Sc4MgRu3 (space group P4/mmm) / DFT-r2SCAN / shear modulus 50.5 GPa / Young's modulus 132 GPa / Poisson ratio 0.31 / density 6.02 g/cm³ / hydrostatic bulk modulus 115 GPa / universal anisotropy index 0.19
Ca2LaRhO6 (space group #14) / DFT-r2SCAN / shear modulus 49.2 GPa / Young's modulus 130 GPa / Poisson ratio 0.32 / density 5.11 g/cm³ / hydrostatic bulk modulus 123 GPa / universal anisotropy index 0.53
FeTi(PO4)2 (space group P21/m) / r2SCAN+U / shear modulus 45.2 GPa / Young's modulus 107 GPa / Poisson ratio 0.18 / density 3.41 g/cm³ / hydrostatic bulk modulus 54.7 GPa / universal anisotropy index 0.55
Ni2IrSi (space group #69) / DFT-r2SCAN / shear modulus 103 GPa / Young's modulus 272 GPa / Poisson ratio 0.32 / density 12 g/cm³ / hydrostatic bulk modulus 255 GPa / universal anisotropy index 0.10
Rb4Au7Sn2 (space group R-3m) / DFT-r2SCAN / shear modulus 11.0 GPa / Young's modulus 30.3 GPa / Poisson ratio 0.38 / density 8.22 g/cm³ / hydrostatic bulk modulus 40.8 GPa / universal anisotropy index 1.3
YRu4Sn6 (space group I-42m) / DFT-r2SCAN / shear modulus 62.4 GPa / Young's modulus 162 GPa / Poisson ratio 0.29 / density 8.66 g/cm³ / hydrostatic bulk modulus 131 GPa / universal anisotropy index 0.04
double perovskite Ba2MgMoO6 / DFT-r2SCAN / shear modulus 81.9 GPa / Young's modulus 204 GPa / Poisson ratio 0.25 / density 6.14 g/cm³ / hydrostatic bulk modulus 134 GPa / universal anisotropy index 0.24
ordered Cs0.5Li0.5Br (space group #129) / r2SCAN+rVV10 / shear modulus 7.5 GPa / Young's modulus 19.9 GPa / Poisson ratio 0.32 / density 3.85 g/cm³ / hydrostatic bulk modulus 18.0 GPa / universal anisotropy index 5.2